Computed values

G0W0@ωB97X-D3(BJ)//ωB97X-D3(BJ) run on gaseous Te(OMe)2, name: dimethoxotellurium (remark: not checked against measurements) finished: electron binding energy of occupied level 2, numbered downward from the highest with degenerate levels taken together = 10.7 eV, electron binding energy of occupied level 3, numbered downward from the highest with degenerate levels taken together = 11.9 eV, electron binding energy of occupied level 4, numbered downward from the highest with degenerate levels taken together = 14.1 eV, electron binding energy of occupied level 5, numbered downward from the highest with degenerate levels taken together = 15.4 eV, electron binding energy of occupied level 6, numbered downward from the highest with degenerate levels taken together = 15.4 eV, electron binding energy of occupied level 7, numbered downward from the highest with degenerate levels taken together = 15.9 eV
G0W0@ωB97X-D3(BJ)//ωB97X-D3(BJ) run on gaseous SnHMe3, name: hydridotrimethyltin (remark: not checked against measurements) finished: electron binding energy of occupied level 2, numbered downward from the highest with degenerate levels taken together = 10.8 eV, electron binding energy of occupied level 3, numbered downward from the highest with degenerate levels taken together = 13.9 eV, electron binding energy of occupied level 4, numbered downward from the highest with degenerate levels taken together = 14.2 eV, electron binding energy of occupied level 5, numbered downward from the highest with degenerate levels taken together = 15.5 eV, electron binding energy of occupied level 6, numbered downward from the highest with degenerate levels taken together = 21.9 eV, electron binding energy of occupied level 7, numbered downward from the highest with degenerate levels taken together = 22.4 eV
G0W0@ωB97X-D3(BJ)//ωB97X-D3(BJ) run on gaseous Al(O2CH)3, name: tris(formato)aluminium (remark: not checked against measurements) finished: electron binding energy of occupied level 2, numbered downward from the highest with degenerate levels taken together = 12.5 eV, electron binding energy of occupied level 3, numbered downward from the highest with degenerate levels taken together = 13.0 eV, electron binding energy of occupied level 4, numbered downward from the highest with degenerate levels taken together = 15.0 eV, electron binding energy of occupied level 5, numbered downward from the highest with degenerate levels taken together = 15.6 eV, electron binding energy of occupied level 6, numbered downward from the highest with degenerate levels taken together = 16.3 eV, electron binding energy of occupied level 7, numbered downward from the highest with degenerate levels taken together = 17.0 eV